Calculated properties

| crystal | symmetry | functional | K0 [GPa] |
|---|---|---|---|
| B₃Al₅Sb₇As | #160 | PET-MAD-S 1.6+D3(BJ) (machine-learned potential) | 67 |
| Fe₂Ni₉Sn | #123 | PBEsol | 208 |